{"formula": "K3Cm(AsO4)2", "sg": "P21/m", "xc": "r2SCAN shifted to the HSE06 gap", "refractive index at 589 nm (along b)": 1.72, "refractive index at 589 nm (at 7° from a)": 1.72, "refractive index at 589 nm (nearly perpendicular to the ab plane)": 1.73}
{"formula": "NaSbP2S6", "sg": "P21/c", "xc": "r2SCAN shifted to the HSE06 gap", "refractive index at 589 nm (at 54° from c)": 2.71, "refractive index at 589 nm (at 35° from a)": 2.77, "refractive index at 589 nm (along b)": 2.84}
{"formula": "CsCrVI6", "sg": "P312", "xc": "r2SCAN+U+rVV10 shifted to the HSE06 gap", "refractive index at 589 nm (across c)": 1.90, "refractive index at 589 nm (along c)": 2.08}
{"formula": "ilmenite-type magnesium metagermanate", "xc": "r2SCAN shifted to the HSE06 gap", "refractive index at 589 nm (across c)": 1.83, "refractive index at 589 nm (along c)": 1.79, "expt.": "MgGeO3 (phase not stated): refractive index = 1.759 (at 589 nm, greatest principal value), refractive index = 1.755 (at 589 nm, middle principal value)"}
{"formula": "BaPdP2O7", "sg": "Pnma", "xc": "r2SCAN shifted to the HSE06 gap", "refractive index at 589 nm (along a)": 1.80, "refractive index at 589 nm (along b)": 1.74, "refractive index at 589 nm (along c)": 1.82}
{"formula": "K2CdI2F2", "sg": "I4/mmm", "xc": "r2SCAN shifted to the HSE06 gap + SOC", "refractive index at 589 nm (across c)": 1.79, "refractive index at 589 nm (along c)": 1.98}
{"formula": "KCrF3", "sg": "C2/m", "xc": "r2SCAN+U shifted to the HSE06 gap", "refractive index at 589 nm (along a)": 1.49, "refractive index at 589 nm (perpendicular to the ab plane)": 1.60, "refractive index at 589 nm (along b)": 1.61}
{"formula": "Zn2GeSiP4", "sg": "I-4", "xc": "r2SCAN shifted to the HSE06 gap", "refractive index at 589 nm (across c)": 3.43, "refractive index at 589 nm (along c)": 3.48}
{"formula": "K2As2Se3S", "sg": "P1", "xc": "r2SCAN+rVV10 shifted to the HSE06 gap", "refractive index at 589 nm (at 31° from b)": 2.23, "refractive index at 589 nm (at 34° from a)": 2.70, "refractive index at 589 nm (at 13° from c)": 3.67}
{"formula": "BaCuScSe3", "sg": "Cmcm", "xc": "r2SCAN shifted to the HSE06 gap", "refractive index at 589 nm (along a)": 3.01, "refractive index at 589 nm (along b)": 2.90, "refractive index at 589 nm (along c)": 3.11}
{"formula": "CsK2MnH6", "sg": "I4/mmm", "xc": "r2SCAN shifted to the HSE06 gap", "refractive index at 589 nm (across c)": 1.84, "refractive index at 589 nm (along c)": 1.86}
{"formula": "ZnPdF5", "sg": "C2/c", "xc": "r2SCAN shifted to the HSE06 gap", "refractive index at 589 nm (along b)": 1.73, "refractive index at 589 nm (at 32° from a)": 1.74, "refractive index at 589 nm (at 57° from c)": 2.74}
{"formula": "mercury(I) perrhenate", "sg": "P21/c", "xc": "r2SCAN+rVV10 shifted to the HSE06 gap", "refractive index at 589 nm (at 19° from a)": 2.18, "refractive index at 589 nm (along b)": 2.26, "refractive index at 589 nm (at 37° from c)": 2.32}
{"formula": "C5H5BrCuN3O2", "sg": "P21/c", "xc": "r2SCAN+rVV10 shifted to the HSE06 gap", "refractive index at 589 nm (at 29° from a)": 1.74, "refractive index at 589 nm (at 30° from c)": 2.21, "refractive index at 589 nm (along b)": 2.30}
{"formula": "scheelite-type lutetium phosphate", "xc": "r2SCAN shifted to the HSE06 gap", "refractive index at 589 nm (across c)": 1.84, "refractive index at 589 nm (along c)": 1.83, "expt.": "LuPO4 (I41/amd): refractive index = 1.675 (at 589 nm, in the basal plane), refractive index = 1.855 (at 589 nm, along c)"}
{"formula": "strontium lutetium oxide", "sg": "Pnma", "xc": "r2SCAN shifted to the HSE06 gap", "refractive index at 589 nm (along a)": 1.94, "refractive index at 589 nm (along b)": 1.98, "refractive index at 589 nm (along c)": 1.96}
{"formula": "Li2Mg2MnFe(PO4)4", "sg": "P1", "xc": "r2SCAN+U shifted to the HSE06 gap", "refractive index at 589 nm (at 24° from a)": 1.71, "refractive index at 589 nm (at 8° from b)": 1.74, "refractive index at 589 nm (at 24° from c)": 1.80}
{"formula": "orthorhombic yttrium orthoferrite", "xc": "r2SCAN+U shifted to the HSE06 gap", "refractive index at 589 nm (along a)": 2.28, "refractive index at 589 nm (along b)": 2.22, "refractive index at 589 nm (along c)": 2.26}
{"formula": "RbNaLaBr5", "sg": "C2/c", "xc": "r2SCAN+rVV10 shifted to the HSE06 gap", "refractive index at 589 nm (at 5° from c)": 1.70, "refractive index at 589 nm (nearly perpendicular to the bc plane)": 1.73, "refractive index at 589 nm (along b)": 1.73}
{"formula": "Ba4AsPI2", "sg": "P2/m", "xc": "r2SCAN+rVV10 shifted to the HSE06 gap", "refractive index at 589 nm (perpendicular to the ab plane)": 2.70, "refractive index at 589 nm (along b)": 2.73, "refractive index at 589 nm (along a)": 2.74}
{"formula": "CsAu3Se2", "sg": "P-3m1", "xc": "r2SCAN+rVV10 shifted to the HSE06 gap", "refractive index at 589 nm (across c)": 2.86, "refractive index at 589 nm (along c)": 2.65}
{"formula": "C14H14Br2N6O", "sg": "P-1", "xc": "r2SCAN+rVV10 shifted to the HSE06 gap", "refractive index at 589 nm (at 17° from a)": 1.54, "refractive index at 589 nm (at 43° from b)": 1.93, "refractive index at 589 nm (at 25° from c)": 2.08}
{"formula": "CsNF6", "sg": "R-3m", "xc": "r2SCAN shifted to the HSE06 gap", "refractive index at 589 nm (across c)": 1.53, "refractive index at 589 nm (along c)": 1.54}
{"formula": "Ca2GeSiN4", "sg": "I-4", "xc": "r2SCAN shifted to the HSE06 gap", "refractive index at 589 nm (across c)": 2.23, "refractive index at 589 nm (along c)": 2.18}